| Compound | Space group | System | Method | Result |
|---|---|---|---|---|
| LaPd₂As₂ | Fmmm | - | MS-PBEl | average DOS within approximately ±0.4 eV of the Fermi level 0.350 states/eV per atom |
| Ta₃AlC₂ MAX phase | - | +1.5% [0001] uniaxial strain | DFT (r2SCAN) | average DOS within approximately ±0.4 eV of the Fermi level 0.162 states/eV per atom; energy difference ΔE with respect to the unstrained lattice 3.049 meV/atom; uniaxial stress (tension positive) 5.043 GPa |
| V₃Mo₃Al₂C₄ | P-3m1 | lattice parameters set to Ta₃Mo₃Al₂C₄ values | hybrid DFT (HSE06) | average DOS within approximately ±0.4 eV of the Fermi level 0.555 states/eV per atom |
| YZn₂Al₂ | Fmmm | - | hybrid DFT (HSE06) | average DOS within approximately ±0.4 eV of the Fermi level 0.224 states/eV per atom; maximum zone-centre vibrational frequency of the computational cell 319.1 cm^-1 |